Simulation summary

Crystal	Case	Functional	Length of the new O-H bond in the product (shorter of two) [Å]	Length of the new O-H bond in the product (longer of two) [Å]
SiO2(101) (α-cristobalite) with a surface hydroxyl density of 4.9 nm⁻² in the form of single silanols	etch step (*O)SiF3 + HF(g) → *OH + SiF4(g) (HF breaking the last Si-O back bond, with a neighbouring group of the surface as the proton's relay; once the site has reacted with 2 HF), 1.63 nm² cell	r2SCAN+rVV10	0.96	0.98